Compound  Space group  System  Method  Result
LiBaGaP2  C2/m  (001) surface, 8.3 Å film  r2SCAN meta-GGA  valence band maximum below the vacuum level 3.2 eV
Hf$_{6}$ZrCN$_{6}$  R3m, rhombohedral  neutral antisite C on the N sublattice (site 2 of 6), supercell size: 56 atoms  r2SCAN+SOC  density of states N(E) averaged over approximately E$_{F}$ ± 0.4 eV 0.267 states/eV per atom